{"compound": "WSe2", "system": "W recoil, 2H stacking, CN = 6 (Se), N = 150 atoms, T = 0 K, lattice from r2SCAN+rVV10, recoil tilted ~3° from [0001], 48° from the vector to a bonded atom, impact parameter b = 0.2 Å for the Se 4.9 Å downrange, E_PKA = 17.2 eV, single run", "method": "r2SCAN molecular dynamics", "kinetic energy of the struck atom (at 10.65 fs) [eV]": 14.69, "kinetic energy of the struck atom (at 13.51 fs) [eV]": 13.35, "kinetic energy of the struck atom (at 19.72 fs) [eV]": 10.12, "kinetic energy of the struck atom (at 31.16 fs) [eV]": 5.38, "kinetic energy of the struck atom (at 45.78 fs) [eV]": 2.71, "kinetic energy of the struck atom (at 67.23 fs) [eV]": 1.50}
{"compound": "MoS2", "system": "S recoil, 2H, bonded to 3 Mo, 150-atom periodic cell, 0 K, lattice optimised with r2SCAN+rVV10, PKA direction about 3° off the backward extension of a bond, 98° from the closest bond, 133° off the c axis, path 0.2 Å from the S atom lying 4.8 Å ahead, ER = 9.09 eV (single run)", "method": "r2SCAN molecular dynamics", "kinetic energy of the struck atom (at 38.71 fs) [eV]": 1.91, "kinetic energy of the struck atom (at 58.43 fs) [eV]": 0.63, "kinetic energy of the struck atom (at 90.28 fs) [eV]": 0.33, "kinetic energy of the struck atom (at 132.75 fs) [eV]": 0.58, "kinetic energy of the struck atom (at 196.45 fs) [eV]": 0.23, "kinetic energy of the struck atom (at 297.31 fs) [eV]": 0.01}